Calculated properties

crystal & symmetry & functional & result \\
\hline
In$_7$Sn$_2$Bi$_3$ & P2/m, No. 10 & r2SCAN+rVV10 & nearest-neighbour In–In distance 3.12 Å; d$_{NN}$(In–Sn) 3.14 Å; d$_{NN}$(In–Bi) 3.19 Å; nearest-neighbour Bi–Bi distance 3.22 Å \\
TiPd3Au & P-1 & r2SCAN & d$_{NN}$(Ti–Pd) 2.55 Å; d$_{NN}$(Pd–Au) 2.72 Å; nearest-neighbour Pd–Pd distance 2.73 Å \\